Simulation summary

Within PET-OMAD-S (machine-learned potential), Y₆GaC₂Pb in P4/mmm is found to have a shear modulus (Hill average) of 66.34 GPa, a Young's modulus (Hill average) of 155.0 GPa, an elastic constant C11 of 180.9 GPa, an elastic constant C12 of 26.17 GPa, an elastic constant C13 of 26.41 GPa and an elastic constant C33 of 181.6 GPa. Within PET-OMat-S (machine-learned potential), Na₂In₃Sn₃ in Pmmm is found to have a shear modulus (Hill average) of 13.97 GPa, a Young's modulus (Hill average) of 36.65 GPa and a highest zone-centre vibration of the computed cell of 163.6 cm⁻¹. Sn5S7Se3 in Cm was studied in PET-OMAD-S+D3(BJ) (machine-learned potential), where its shear modulus (Hill average) equals 24.04 GPa, its Young's modulus (Hill average) equals 60.87 GPa and its Poisson's ratio (Hill average) equals 0.266. Mg₂FeNiF₈ in Immm was studied in SevenNet-l3i5 (machine-learned potential), where its shear modulus (Hill average) equals 38.98 GPa, its Young's modulus (Hill average) equals 103.6 GPa, its highest zone-centre vibration of the computed cell equals 484.5 cm⁻¹ and its energy of mixing from MgNiF4 and MgFeF4 in the Cmmm structure equals 3.149 meV/atom.